Computed values

formula	case	functional	remark	result
Y2O3 with an amorphous structure	one Ar atom, at one cell's bottleneck, in a ring of 5 Y and 5 O atoms, centred 1.61 Å from the nearest atom of the undisturbed glass, closest contact Ar to O 2.66 Å	r2SCAN+rVV10	not checked against measurements; a learned potential made the glass; bonds of the glass change; one of the path's saddles is unconfirmed, so the barrier may be too low; a lower path may be missing	overall permeation barrier along the optimal minimum-energy path (MEP) through the glass, referenced to the isolated gas species 3.67 eV; percolation barrier for diffusion through the glass, measured from the deepest site 2.43 eV; zero-point vibrational energy correction to the permeation barrier height 0.03 eV
TiSi2O6 with an amorphous structure	one triplet O2 molecule, at one cell's bottleneck, in a ring of 3 Ti, 4 Si and 7 O atoms, centred 2.33 Å from the nearest atom of the undisturbed glass, closest contact O to O 2.46 Å	PBE0-D3(BJ) on r2SCAN+rVV10 geometries	not checked against measurements; a learned potential made the glass; the search can miss sites where the gas takes an electron or reacts	overall permeation barrier along the optimal minimum-energy path (MEP) through the glass, referenced to the isolated gas species 0.94 eV; percolation barrier for diffusion through the glass, measured from the deepest site 0.98 eV
Sc2O3 with an amorphous structure	one H2 molecule, at one cell's bottleneck, in a ring of 4 Sc and 4 O atoms, centred 1.71 Å from the nearest atom of the undisturbed glass, closest contact H to O 1.76 Å	PBE0-D3(BJ) on r2SCAN+rVV10 geometries	not checked against measurements; a learned potential made the glass; for the intact gas, which may also react with the glass	overall permeation barrier along the optimal minimum-energy path (MEP) through the glass, referenced to the isolated gas species 1.73 eV; percolation barrier for diffusion through the glass, measured from the deepest site 1.34 eV
SnO2 with an amorphous structure	one H2 molecule, at one cell's bottleneck, in a ring of 4 Sn and 4 O atoms, centred 1.63 Å from the nearest atom of the undisturbed glass, closest contact H to O 1.95 Å	PBE0-D3(BJ) on r2SCAN+rVV10 geometries	not checked against measurements; a learned potential made the glass; for the intact gas, which may also react with the glass; a lower path may be missing	overall permeation barrier along the optimal minimum-energy path (MEP) through the glass, referenced to the isolated gas species 2.46 eV; percolation barrier for diffusion through the glass, measured from the deepest site 1.99 eV